Calculated properties

Calculations on an ordered monolayer of the amine C4H11N (R-NH2 → RNH2*, R = butyl) on clean β-Ga2O3 (010) surface with rev-vdW-DF2 (remark: this kind of calculation missed its lab check; at one density or more, includes a rearrangement of the surface) yield a packing density with the lowest energy per molecule (out of 1.46, 2.91 and 4.37) of 1.46 molecules/nm².